Computed values

Q: What does r²SCAN + spin-orbit coupling give for Ca(N2H4)2(BH4)2 in No. 12?
A: The VB spin splitting is 0.00 meV, the spin-splitting parameter α of the valence band is 0.00 eV Å, the conduction-band spin splitting is 0.00 meV and the conduction-band spin-splitting constant α is 0.00 eV Å.